* tetragonal RbKSc2As2O [I4mm], (100) surface plane, 4.3 Å film: DFT-HSE06 ionization energy 2.54 eV
* orthorhombic Zr6O11 [Pmm2], point defect Nb_Zr (site 3 of 6), 16.7% Nb: DFT (LDA) net spin moment of the cell 0.942 μB, largest spin moment on one atom 0.712 μB
* ruthenium, point defect Mn_Ru, 1 in 36: N12 (remark: doubtful: it includes the strain energy of another functional's geometry) substitution energy -0.03 eV
* ramsdellite-type titanium dioxide, point defect W_Ti, 1 in 8: B3LYP (remark: doubtful: differences from other cells or methods may come from unequal k-meshes, smearings or other settings) largest spin moment on one atom 0.814 μB
* rhombohedral MgNi2AsO6 [R3], neutral point defect Cu_i, 40-atom cell: DFT-PBEsol density of states within about 0.4 eV of the Fermi level 0.266 states/eV per atom, spin polarisation near the Fermi level 60.71 %, net spin moment of the cell 13 μB, largest spin moment on one atom 1.386 μB
* cubic Ta2CrFe [Fm-3m]: optB86b-vdW density of states within about 0.4 eV of the Fermi level 0.680 states/eV per atom
* rhombohedral Fe2RuB3 [R32]: RPA@r²SCAN energy of formation -0.10 eV/atom
* C15 YbIr2, point defect Ca_Yb, 1 in 8: DFT-r2SCAN density of states within about 0.4 eV of the Fermi level 0.796 states/eV per atom
* orthorhombic Ga5PSb4 [Imm2], (100) surface plane, 6.3 Å film: DFT (LDA) ionization energy 5.02 eV
* tetragonal MoCu5 [P4/mmm]: r²SCAN+D3(BJ) density of states within about 0.2 eV of the Fermi level 0.423 states/eV per atom
* trigonal W3Mo3Cr2N8 [P3m1], point defect C_N (site 8 of 8), 12.5% C: TASK density of states within about 0.4 eV of the Fermi level 0.432 states/eV per atom
* monoclinic In2Ga2N3As [Cm]: PET-OMat-S (machine-learned potential) energy of formation -0.02 eV/atom
* scheelite-type potassium perruthenate, (001) surface plane, 12.6 Å film: DFT-PBEsol net moment 0.17 μB/atom
* tetragonal LaRhSb2 [P4/nmm]: DFT-PBEsol density of states within about 0.2 eV of the Fermi level 0.701 states/eV per atom, shear modulus (Hill average) 38.87 GPa, Young's modulus (Hill average) 100.1 GPa, elastic constant C11 127.5 GPa, elastic constant C12 51.08 GPa, elastic constant C13 64.14 GPa
* PdCu3 [P63/mmc], (0001) surface, 8.4 Å film: BEEF-vdW work function 4.99 eV
* rhombohedral HfSn2S3Se3 [R3]: PET-MAD-S 1.6+D3(BJ) (machine-learned potential) (remark: without LO-TO splitting) top optical phonon 322 cm-1
* monoclinic Cd6SSe3Te2 [Cm], neutral point defect F_i, 24-atom cell: DFT-HSE06 computed widest gap near the Fermi level 1.537 eV, computed gap between filled and empty levels 0.000 eV
* trigonal InAuNiSn [P3m1], neutral point defect Va_Sn (site 2 of 3), 36-atom cell: GAM density of states within about 0.4 eV of the Fermi level 0.454 states/eV per atom
* UCu2P2O10 [C2/m], Cl substituting for O (site 4 of 4), 1 in 20: DFT-r2SCAN (remark: doubtful) net spin moment of the cell 0.011 μB, largest spin moment on one atom 0.618 μB
* cubic NaO3Cl, (001) surface plane, 9.9 Å film: r²SCAN+D3(BJ) ionization energy 6.99 eV
* monoclinic Mg2Cr2O7 [C2/m], (110) surface plane, 4.9 Å film: DFT-HSE06 net moment 0.18 μB/atom
* trigonal V4CP2N [P-3m1], point defect S_N, 1 in 4: DFT-PBEsol density of states within about 0.4 eV of the Fermi level 0.602 states/eV per atom
* triclinic ZrTiV2Si8 [P1], neutral point defect Va_Si (next to 6 Si, 2 Ti, 2 V and 2 Zr), 36-atom cell, from the pure elements: DFT-PBEsol defect formation energy 0.56 eV
* tetragonal Sr2ZnO2I2 [I4/mmm], 2D form, 1 layer: EV93 hole mass (harmonic mean over directions) 0.511 m_e